Simulation summary

[r²SCAN] tin at the coincidence-lattice interface of copper (111) with the oxygen-terminated (0001) face of α-phase Al₂O₃, most stable site, one solute atom per 0.72 nm², matched at 13:4 surface cells, rotated by 13.9°, Al2O3 strained by -4.2% and -4.2% (remark: an idealized interface, with no sites tried inside the Al2O3; the host has moments that may be an artifact): solute-to-nearest-O distance for the Sn solute = 1.97 Å, solute-to-nearest-Cu distance for the Sn solute = 2.57 Å, Bader charge of the Sn solute = 1.58 e, Voronoi atomic volume of segregated Sn = 11.3 Å3